{"formula": "Rb2TeI6", "sg": "I4/m", "xc": "r²SCAN+rVV10", "ρ_calc [g/cc]": 4.59, "ΔE vs. competing phases [meV/atom]": -54, "cohesive energy of the solid [eV/atom]": 2.32}
{"formula": "CoFeO4Si", "sg": "#9", "xc": "r²SCAN+U", "formation energy per atom [eV/atom]": -2.12}
{"formula": "Fe5NiO8", "sg": "#166", "xc": "r²SCAN+U", "magnetization M [μB/atom]": 0.57}
{"formula": "CrNa2Se4Si", "sg": "#7", "xc": "PBE", "ρ_calc [g/cc]": 3.34, "ΔE vs. competing phases [meV/atom]": 156, "cohesive energy of the solid [eV/atom]": 3.30}
{"formula": "AgCsP2S6", "sg": "#5", "xc": "r²SCAN+rVV10", "computed VBM–CBM gap [eV]": 2.47}
{"formula": "Hg2Ni3S2", "sg": "#166", "xc": "r2SCAN", "ρ_calc [g/cc]": 9.17, "ΔE vs. competing phases [meV/atom]": 17, "cohesive energy of the solid [eV/atom]": 3.26, "DOS(E_F) [per eV per atom]": 0.43}
{"formula": "Ag2Hg3S4", "sg": "Pban", "xc": "r²SCAN+rVV10", "formation energy per atom [eV/atom]": -0.12}
{"formula": "K2Ti6O12S", "sg": "C2/m", "xc": "r²SCAN+rVV10", "B_0 [GPa]": 50}
{"formula": "Hf3NiSi3", "sg": "#12", "xc": "r2SCAN", "computed VBM–CBM gap [eV]": 0.00}
{"formula": "B4Ba3O17Si4", "sg": "#1", "case": "compare: mixture", "xc": "BEEF-vdW against the same mixture", "BEEF-vdW energy relative to the mixture of competing phases [meV/atom]": 17}
{"formula": "B4Cr2MnW", "sg": "#44", "xc": "PBE", "rigidity modulus [GPa]": 201, "E [GPa]": 493}
{"formula": "Ruddlesden–Popper Cl2Cs2I2Pb", "xc": "r²SCAN with spin-orbit coupling", "electronic band gap E_g at the r²SCAN+SOC level [eV]": 1.92, "measured": "band gap 3.04 eV (Ruddlesden-Popper, direct)"}